rev-vdW-DF2 gives Ir(C2H4)2(acac) adsorbed on Ir(111) precovered with 6.2 CH3 per nm² (1.61 nm² cell, acac: acetylacetonate) an adsorbate Ir–C bond length of 2.11 Å, a maximum C-C bond length within the adsorbate of 1.50 Å, an adsorbate Ir–O bond length of 2.04 Å and an adsorbate C–O bond length of 1.29 Å.